First-principles data

solid Sc(C5Me5)(C4H14NSi2)2 (C4H14NSi2 has SMILES C[SiH](C)[N-][SiH](C)C), molecular crystal in P-1 with Z = 2 in the primitive cell, ordered approximant of a disordered structure | PBE0-D4//rev-vdW-DF2 (remark: the same calculation in rev-vdW-DF2 missed its lab check on differences between like compounds) | vibrationless sublimation energy Δ_subE at 0 K: 116.3 kJ mol⁻¹ | latent heat of sublimation at 298 K, estimated by subtracting 2RT from the static energy: 111.4 kJ mol⁻¹ | van der Waals (D4) contribution to the static-lattice sublimation energy: 137.8 kJ mol⁻¹
solid Ga(CH2tBu)2(acac) (CH2tBu has SMILES CC(C)(C)[CH2-]), molecular crystal, space group P-1, 2 formula units per primitive cell, hypothetical packing copied from the In analogue | PBE0-D4//rev-vdW-DF2 (remark: the same calculation in rev-vdW-DF2 missed its lab check on differences between like compounds) | vibrationless sublimation energy Δ_subE at 0 K: 97.0 kJ mol⁻¹ | latent heat of sublimation at 298 K, estimated by subtracting 2RT from the static energy: 92.1 kJ mol⁻¹ | van der Waals (D4) contribution to the static-lattice sublimation energy: 110.7 kJ mol⁻¹
sublimation reaction 2 MoOF4(s) → Mo2F8O2(g), 1D chain structure, P21/c, 8 f.u. per primitive cell | r²SCAN-D4//rev-vdW-DF2 (remark: the same calculation in rev-vdW-DF2 missed its lab check on differences between like compounds) | vibrationless sublimation energy Δ_subE at 0 K: 85.5 kJ mol⁻¹ | molar sublimation enthalpy Δ_subH_m(298 K): 80.7 kJ mol⁻¹
solid Ga(iPr-amd)3, molecular crystal, space group R3, 1 formula unit per primitive cell, hypothetical packing copied from the In analogue, an ordered model of a disordered crystal | r²SCAN-D4//rev-vdW-DF2 (remark: the same calculation in rev-vdW-DF2 missed its lab check on differences between like compounds) | vibrationless sublimation energy Δ_subE at 0 K: 126.0 kJ mol⁻¹ | molar sublimation enthalpy Δ_subH_m(298 K): 122.6 kJ mol⁻¹ | van der Waals (D4) contribution to the static-lattice sublimation energy: 94.4 kJ mol⁻¹
sublimation In2(C2H7N2)2(Me)4(s) → In2(C2H7N2)2(Me)4(g) (C2H7N2 has SMILES CN(C)[NH-]), molecular crystal, P-1, Z = 1 per primitive cell, hypothetical packing taken from the Ga analogue | rev-vdW-DF2 (remark: this method missed its lab check on differences between like compounds; the real compound may be bridged, and far less volatile; this functional's sublimation energies depend on the pseudopotentials) | vibrationless sublimation energy Δ_subE at 0 K: 102.5 kJ mol⁻¹ | molar sublimation enthalpy Δ_subH_m(298 K): 96.5 kJ mol⁻¹ | static sublimation energy without molecular relaxation: 107.7 kJ mol⁻¹ | molecular relaxation energy (gas-phase minimum minus isolated molecule at its crystal geometry): -5.2 kJ mol⁻¹
solid Ru(C11H16)(acac)2 (C11H16 has SMILES CC1=CCC2CC1CC=C2C), molecular crystal, space group C2/c, 4 formula units per primitive cell | r²SCAN-D4//rev-vdW-DF2 (remark: the same calculation in rev-vdW-DF2 missed its lab check on differences between like compounds) | vibrationless sublimation energy Δ_subE at 0 K: 115.1 kJ mol⁻¹ | latent heat of sublimation at 298 K, estimated by subtracting 2RT from the static energy: 110.1 kJ mol⁻¹ | van der Waals (D4) contribution to the static-lattice sublimation energy: 84.2 kJ mol⁻¹
solid Sn(C8H21N2Si2)2 (C8H21N2Si2 has SMILES CC(=N[Si](C)(C)C)[N-][Si](C)(C)C), molecular crystal, space group Pbcn, 4 formula units per primitive cell | PBE0-D4//rev-vdW-DF2 (remark: the same calculation in rev-vdW-DF2 missed its lab check on differences between like compounds) | vibrationless sublimation energy Δ_subE at 0 K: 124.4 kJ mol⁻¹ | latent heat of sublimation at 298 K, estimated by subtracting 2RT from the static energy: 119.4 kJ mol⁻¹ | van der Waals (D4) contribution to the static-lattice sublimation energy: 145.4 kJ mol⁻¹
solid C4H9F3Ge (SMILES [CH3][Ge]([CH3])([CH3])[C](F)(F)F), molecular solid, space group: P21/m, formula units per primitive cell: 2, packing: hypothetical, from the Si analog | r²SCAN-D4//rev-vdW-DF2 (remark: the same calculation in rev-vdW-DF2 missed its lab check on differences between like compounds) | vibrationless sublimation energy Δ_subE at 0 K: 51.4 kJ mol⁻¹ | molar sublimation enthalpy Δ_subH_m(298 K): 46.0 kJ mol⁻¹ | van der Waals (D4) contribution to the static-lattice sublimation energy: 27.7 kJ mol⁻¹
solid C4H14N2Si2 (SMILES CN(C)N1[SiH2]CC[SiH2]1), molecular solid, P21/c, 4 f.u. per primitive cell | PBE0-D4//rev-vdW-DF2 (remark: the same calculation in rev-vdW-DF2 missed its lab check on differences between like compounds) | vibrationless sublimation energy Δ_subE at 0 K: 69.3 kJ mol⁻¹ | molar sublimation enthalpy Δ_subH_m(298 K): 64.6 kJ mol⁻¹ | van der Waals (D4) contribution to the static-lattice sublimation energy: 74.3 kJ mol⁻¹
solid Cu(C7H11N2)(C6H12) (C7H11N2 has SMILES CC([NH-])=CC1=NCCC1, C6H12 has SMILES C=CC(C)(C)C), crystalline molecular solid of P212121 symmetry, 4 formula units per primitive unit cell | r²SCAN+rVV10//rev-vdW-DF2 (remark: the same calculation in rev-vdW-DF2 missed its lab check on differences between like compounds) | vibrationless sublimation energy Δ_subE at 0 K: 117.7 kJ mol⁻¹ | latent heat of sublimation at 298 K, estimated by subtracting 2RT from the static energy: 112.7 kJ mol⁻¹
solid Mo(C5H4tBu)2(S2), molecular solid, P21/c, 4 f.u. per primitive cell | rev-vdW-DF2 (remark: this method missed its lab check on differences between like compounds; this functional's sublimation energies depend on the pseudopotentials) | vibrationless sublimation energy Δ_subE at 0 K: 144.1 kJ mol⁻¹ | latent heat of sublimation at 298 K, estimated by subtracting 2RT from the static energy: 139.2 kJ mol⁻¹ | static sublimation energy without molecular relaxation: 149.7 kJ mol⁻¹ | molecular relaxation energy (gas-phase minimum minus isolated molecule at its crystal geometry): -5.5 kJ mol⁻¹
solid W(C5H5)(CF3)(CO)3 (CF3 has SMILES F[C-](F)F), molecular crystal, space group P1, 1 formula unit per primitive cell, hypothetical packing copied from the Mo analogue | r²SCAN+rVV10//rev-vdW-DF2 (remark: the same calculation in rev-vdW-DF2 missed its lab check on differences between like compounds) | vibrationless sublimation energy Δ_subE at 0 K: 108.8 kJ mol⁻¹ | molar sublimation enthalpy Δ_subH_m(298 K): 103.9 kJ mol⁻¹